Simulation summary

Within DFT (PBEsol), Cl substituting for S (site 3 of 4) in Cd5HgS4Te2 (P1) (1 in 16) is found to have an energy of substitution of 0.1 eV.

Within r2SCAN meta-GGA, Al-site Fe (FeAl) in Y3AlO (R-3m, no. 166) (site fraction 1/7) is found to have an energy of substitution of 1.4 eV.

Within SevenNet-l3i5 (machine-learned potential), NiIr2Si2 (C2/m, no. 12) is found to have a Voigt–Reuss–Hill shear modulus of 47.16 GPa, a Young's modulus (Voigt–Reuss–Hill average) of 131.2 GPa, a Poisson's ratio (Hill) of 0.391, a polycrystalline longitudinal sound velocity of 4.699 km/s, a shear sound speed (polycrystalline) of 1.986 km/s and a Debye characteristic temperature from elastic data of 278.3 K.

Within r2SCAN+rVV10, RhMnNi2Se8 (C2/m, no. 12) (remark: not the ground state) is found to have a mass density of 6.564 g/cc, a ⟨dNN⟩ of 2.407 angstrom, a lattice constant a of 12.47 angstrom, a cell length b of 7.171 angstrom, a cell parameter along the c axis of 5.131 angstrom and a conventional unit-cell parameter β of 90.24 degrees.

A neutral vacant Fe site (VFe) in MnFe2Rh9 (P4/mmm, no. 123) (48-site supercell, all Δμ = 0 relative to the elemental phases) was studied in r2SCAN+rVV10 (remark: not the ground state; doubtful: it includes the strain energy of another functional's geometry), where its formation energy equals 2.6 eV.

Within r2SCAN meta-GGA, Ga substituting for Pb in CsPbBr3 (R-3c) (1 in 6) (remark: doubtful: the moment doesn't fit the electron count, so bands are partly filled on this k-mesh) is found to have a total spin magnetic moment of the cell of 0.778 μ_B and a largest local spin magnetic moment μ_spin of 0.259 μ_B.

Within r2SCAN meta-GGA, a neutral vacant Au site (VAu) in AuCu2SiS4 (I-42m, no. 121) (32 atoms per supercell) (remark: doubtful: the average over energy may be far from the value at the Fermi level itself, and can even change the other way) is found to have a mean density of states in a window of roughly ±0.4 eV centred on EF of 0.578 states/eV per atom.

Within r2SCAN meta-GGA, CsMg4PAs2 (P4/mmm, no. 123) is found to have a lattice constant a of 4.433 angstrom and a cell parameter along the c axis of 10.73 angstrom.